Computed values

With r²SCAN, we obtain for Zn2STe (P3m1) (biaxial ε_∥ = -1.2%, (11-20) plane) a calculated VBM–CBM gap of 0.71 eV. In the lab, unstrained ZnS0.5Te0.5 (alloy) shows a band gap of 2.36 eV.